First-principles data

At the r2SCAN+rVV10 level, the etch step *RuCl3 + *Cl → RuCl4(g) (the Ru is an adatom, and takes Cl from the terrace) on RuAl(110) with 1.0 Cl per nm² on the terrace (cell area 1.00 nm²) (remark: not checked against measurements; r2SCAN+rVV10's magnetism here may be an artefact) shows an E_rxn to the adsorbed product (lowest-energy configuration found) of -0.40 eV.

At the ωB97M-V//r2SCAN+rVV10 level, the reaction OH* + H* → H2O(g) (recombinative desorption) at an adatom and the nearest rest atom (N-H and Al-OH) on 2×2-reconstructed AlN(0001) with N adatoms and H termination outside the reaction site (surface supercell of 1.00 nm²) (remark: not checked against measurements; other bonds change too) shows an energy of reaction to the separated products of 4.35 eV, a reaction energy with products still adsorbed of 1.68 eV and a desorption energy E_des (gaseous product) of 2.67 eV.

According to r2SCAN on r2SCAN+rVV10 geometries, the reaction Si-H + H2S → Si-SH + H2 of one molecule with one Si-H bond in non-crystalline SiC hydrogenated to 42 at.% H (cell formula Si40C44H60) (H bound to 1 Si is displaced from Si with 2 H and 2 C ligands, at a single representative 1.49 Å bond) (remark: the same calculation in r2SCAN+rVV10 missed its lab check on reaction energies; the glass is a bond-switching model) has an overall reaction energy from the separated molecule and glass to the reacted glass and gaseous by-product (negative if exothermic) of 0.49 eV.

At the r2SCAN+rVV10 level, the etch step *RuO3 + *O → RuO4(g) (the Ru is an adatom, and takes O from the terrace) on Ru(10-10) at a terrace loading of 1.1 O/nm² (cell area 0.92 nm²) (remark: not checked against measurements; r2SCAN+rVV10's magnetism here may be an artefact) shows a net reaction energy after product desorption of 7.84 eV.

According to optB88-vdW//rev-vdW-DF2, the reaction Ti(CH3CH(CH2)O)(CH3CH(CH3)O)* → Ti(CH3CH(CH3)O)* + CH3CH(CH2)O* on Si/Ti-terminated Ti5Si3(0001) (remark: this method puts whole depositions too far uphill; the program warned about an electronic state) has a ΔE of reaction with adsorbates at infinite separation of 0.48 eV.

At the PBE0-D3(BJ) on r2SCAN+rVV10 geometries level, the reaction Y-O + HCl → Y-Cl + H-O of one molecule with one Y-O bond in non-crystalline Y2O3 (at one representative 2.16 Å Y–O bond, attacked Y coordinated by 5 O, leaving O by 4 Y at 103°, 116° and 137° to that bond) (remark: the same calculation in r2SCAN+rVV10 missed its lab check on reaction energies; a learned potential made the glass; other bonds change too; the search is unsure in glasses with a metal; the molecule falls apart with no barrier; the attacked bond doesn't fully break; includes a lasting rearrangement of the glass) shows a product-state energy with the free molecule plus empty glass as the zero of energy (negative = more stable) of -0.54 eV.

According to r2SCAN on r2SCAN+rVV10 geometries, the reaction In-O + HCl → In-Cl + H-O of one molecule with one In-O bond in non-crystalline InGaZnO4 (typical site, 2.09 Å In–O bond between the attacked In (bonded to 5 O) and the leaving O (bonded to 1 Ga, 1 Zn and 1 In, at 102° and 137° to the bond)) (remark: the same calculation in r2SCAN+rVV10 missed its lab check on reaction energies; a learned potential made the glass; other bonds change too; the search is unsure in glasses with a metal; the molecule falls apart with no barrier; the attacked bond doesn't fully break) has a product-state energy with the free molecule plus empty glass as the zero of energy (negative = more stable) of 1.23 eV.

At the optB88-vdW//rev-vdW-DF2 level, the reaction Al(C2H5)2(Cp)* → Al(C2H5)2* + (Cp)* on Al/Cu-terminated θ-CuAl2(101) (remark: this method puts whole depositions too far uphill) shows a ΔE of reaction with adsorbates at infinite separation of -0.06 eV.

According to r2SCAN+rVV10, the etch step ClF3(g) → Cl (on 1 Ti) + 3 F (each on 1 Ti) (ClF3 breaking its Cl-F bond) on bare TiN(100) surface (cell area 1.16 nm²) (remark: not checked against measurements) has an E(product) − E(separated reactants) of -13.80 eV.

According to RPBE//r2SCAN+rVV10, the etch step (*N)Si(OH)3 + H2O(g) + H2O(g) → *NH + H2O(g) + Si(OH)4(g) (H2O breaking the last Si-N back bond, with a second H2O as the proton's relay; once the site has reacted with 2 H2O) on amorphous Si3N4 substrate covered with NH2 at 4.3 per nm² and NH at 4.3 per nm² (initial coordination shell of the reacting Si: 3 O at 1.63, 1.64 and 1.64 Å plus 1 N at 1.71 Å, scissile bond 1.71 Å, supercell area 1.16 nm²) (remark: not checked against measurements; its edge-sharing tetrahedra may be unusually reactive; one patch of a glass that a learned potential made; one site of one small amorphous model; the surface is metastable, as it has a lower form) has a reaction energy ΔEr (free reactants → free products) of -0.01 eV, a reaction energy before product desorption (relative to isolated reactants) of -0.43 eV and an energy change on desorption of both gaseous product molecules of 0.42 eV.

At the RPBE//rev-vdW-DF2 level, AlCl2F(ads) → AlClF(ads) + Cl(ads) on Al-terminated Ni2Al3(10-11) (remark: this method puts whole depositions too far uphill) shows a ΔE of reaction with adsorbates at infinite separation of 0.04 eV.

According to rev-vdW-DF2, the Si3H8* → SiH3SiH2* + SiH3* step on Si-terminated NbSi2(10-12) already holding 7.8 CH3* per nm² (A = 1.53 nm²) (remark: not checked against measurements; the surface itself rearranges; it may split as it lands; the layer rearranges into a higher form than its reference, and a lower one may exist; may include a further rebuilding of the surface) has a ΔE of reaction with adsorbates at infinite separation of -0.57 eV.

According to rev-vdW-DF2//r2SCAN+rVV10, the etch step (*Ge)2GeF2 + F(g) → (*Ge)GeF3 + *Ge• (F• breaking the Ge-Ge back bond; once the site has reacted with 1 F2) on Ge(111) terminated with one F per outermost Ge atom (cell area 1.25 nm²) (remark: not checked against measurements; an adsorbed atom starts beneath the surface; its electronic state is in doubt) has an E(product) − E(separated reactants) of -3.45 eV.

At the r2SCAN+rVV10 level, the reaction Zr-O + H2S → Zr-SH + H-O of one molecule with one Zr-O bond in amorphous ZrO2 (at one 2.18 Å bond picked as typical, with the attacked Zr bonded to 7 O, and the leaving O to 3 Zr at angles of 102° and 103° to the bond) (remark: this method missed its lab check on reaction energies; a learned potential made the glass; other bonds change too; the search is unsure in glasses with a metal; the attacked bond doesn't fully break) shows a product-state energy with the free molecule plus empty glass as the zero of energy (negative = more stable) of 1.68 eV.

According to RPBE//rev-vdW-DF2, the reaction cyclo[C(O)CHCHCHCHCH]* → cyclo[CCHCHCHCHCH]* + O* on Rh(100) (remark: not checked against measurements) has a ΔE of reaction with adsorbates at infinite separation of 0.66 eV.

At the optB88-vdW//rev-vdW-DF2 level, the Langmuir–Hinshelwood step CH3OH* + Cl* → CH3O* + HCl* on the (110) surface of Mo precovered with 8.9 Cl per nm² (A = 1.12 nm²) (remark: not checked against measurements; the layer rearranges into a higher form than its reference, and a lower one may exist) shows a ΔE of reaction with adsorbates at infinite separation of -0.21 eV.